At the transition-state theory on r²SCAN+rVV10 level, the reaction AlMe3 → AlMe2* + Me* (AlMe3 = trimethylaluminium) at a full inhibitor layer of acetic acid (bound by AcOH → C2H3O2* + ½ H2; 7.4 per nm²), less one molecule per cell, on bare W(110) (1.48 nm² cell, gas at 10 Pa) (remark: not checked against measurements; from a constrained structure, not a true saddle; the inhibitors move aside, over an unknown barrier; the product can fall back, so it assumes a further step that takes 1 s; the true top may be higher; with estimated vibrations) shows a log10 of the net turnover frequency in s⁻¹ at 150 °C, neglecting competing reactions of -22.7, a log10 of the net turnover frequency in s⁻¹ at 250 °C, neglecting competing reactions of -21.2 and a log10 of the net turnover frequency in s⁻¹ at 350 °C, neglecting competing reactions of -20.2.

According to transition-state theory on rev-vdW-DF2//r²SCAN+rVV10, the reaction C5H15N2Si* + H* → CH4 + C4H12N2Si* at a full inhibitor layer of tris(dimethylamino)(methyl)silane (bound by SiMe(NMe2)3 + H* → SiC5H15N2* + C2H7N; 1.4 per nm²) on amorphous SiO2 with 4.1 OH/nm² (1.45 nm² cell) (remark: r2SCAN+rVV10 missed its lab check on layers' densities and losses; one patch of a glass that a learned potential made; the saddle may be that of another motion; the slab has a lower form) has a log10 of the net turnover frequency in s⁻¹ at 150 °C, neglecting competing reactions of -17.0, a log10 of the net turnover frequency in s⁻¹ at 250 °C, neglecting competing reactions of -11.1, a log10 of the net turnover frequency in s⁻¹ at 350 °C, neglecting competing reactions of -7.1 and a log10 of the net turnover frequency in s⁻¹ at 450 °C, neglecting competing reactions of -4.1.

According to transition-state theory on r²SCAN+rVV10, the reaction [C6H5S]* + MoCl5 → Cl* + [C6H5S]MoCl4 at a full inhibitor layer of benzenethiol (bound by PhSH + NH2* → C6H5S* + NH3; 3.4 per nm²), less one molecule per cell, on amorphous Si3N4 with surface densities of 4.3 NH2 and 4.3 NH per nm² (1.16 nm² cell, gas at 10 Pa) (remark: not checked against measurements; from a constrained structure, not a true saddle; its edge-sharing tetrahedra may be unusually reactive; its electronic state is in doubt; one patch of a glass that a learned potential made; the slab has a lower form; with estimated vibrations) has a log10 of the net turnover frequency in s⁻¹ at 250 °C, neglecting competing reactions of -11.6, a log10 of the net turnover frequency in s⁻¹ at 400 °C, neglecting competing reactions of -9.5 and a log10 of the net turnover frequency in s⁻¹ at 550 °C, neglecting competing reactions of -8.1.

According to transition-state theory on HSE06-D3(BJ)//r²SCAN+rVV10, the reaction O-H* + Ru(EtCp)2 → O-Ru(EtCp)* + EtCpH (Ru(EtCp)2 = bis(ethylcyclopentadienyl)ruthenium) at a full inhibitor layer of (dimethylamino)trimethylsilane (bound by SiMe3(NMe2) + H* → SiC3H9* + C2H7N; 2.5 per nm²) on amorphous HfO2 with 6.7 OH/nm² (1.19 nm² cell, gas at 10 Pa) (remark: not checked against measurements; an unconfirmed saddle; one patch of a glass that a learned potential made; with estimated vibrations) has a log10 of the net turnover frequency in s⁻¹ at 150 °C, neglecting competing reactions of -30.6, a log10 of the net turnover frequency in s⁻¹ at 250 °C, neglecting competing reactions of -25.1 and a log10 of the net turnover frequency in s⁻¹ at 350 °C, neglecting competing reactions of -21.4.

At the transition-state theory on rev-vdW-DF2//r²SCAN+rVV10 level, the reaction Ru(chd)(CO)3 → Ru(chd)(CO)3* (between the inhibitors; Ru(chd)(CO)3 = tricarbonyl(1,3-cyclohexadiene)ruthenium) at a full inhibitor layer of (dimethylamino)trimethylsilane (bound by SiMe3(NMe2) → SiC5H14N* + ½ H2; 1.9 per nm²) on clean ruthenium (0001) surface (1.57 nm² cell, gas at 10 Pa) (remark: not checked against measurements; from a constrained structure, not a true saddle; the inhibitors move aside, over an unknown barrier; the top may be a constrained point on the way into the layer; with estimated vibrations) shows a log10 of the net turnover frequency in s⁻¹ at 150 °C, neglecting competing reactions of 0.0, a log10 of the net turnover frequency in s⁻¹ at 250 °C, neglecting competing reactions of -0.4 and a log10 of the net turnover frequency in s⁻¹ at 350 °C, neglecting competing reactions of -0.6.

According to transition-state theory on rev-vdW-DF2//r²SCAN+rVV10, the reaction O-H* + Mo(NMe2)4 → O-Mo(NMe2)3* + HNMe2 (Mo(NMe2)4 = tetrakis(dimethylamido)molybdenum) at a full inhibitor layer of aniline (bound by aniline + OH* → C6H6N* + H2O; 4.5 per nm²), less one molecule per cell, on amorphous Al2O3 with 7.2 OH/nm² (1.11 nm² cell, gas at 10 Pa) (remark: not checked against measurements; from a constrained structure, not a true saddle; one patch of a glass that a learned potential made; the final products' energy is unknown; the slab has a lower form; with estimated vibrations) has a log10 of the net turnover frequency in s⁻¹ at 150 °C, neglecting competing reactions of -60.4, a log10 of the net turnover frequency in s⁻¹ at 250 °C, neglecting competing reactions of -49.9 and a log10 of the net turnover frequency in s⁻¹ at 350 °C, neglecting competing reactions of -42.7.

At the transition-state theory on optB88-vdW//r²SCAN+rVV10 level, the reaction Si(nBu)(OH)3 → C4H11O3Si* + H* (by C-H scission; Si(nBu)(OH)3 = butyltrihydroxysilane) on bare Cu(111) (0.88 nm² cell, gas at 10 Pa) (remark: r2SCAN+rVV10 missed its lab check on sticking probabilities; assumes that the H is carried off; crowded by its periodic images; with estimated vibrations) shows a log10 of the net turnover frequency in s⁻¹ at 150 °C, neglecting competing reactions of -7.6, a log10 of the net turnover frequency in s⁻¹ at 250 °C, neglecting competing reactions of -6.5, a log10 of the net turnover frequency in s⁻¹ at 350 °C, neglecting competing reactions of -5.7 and a log10 of the net turnover frequency in s⁻¹ at 450 °C, neglecting competing reactions of -5.1.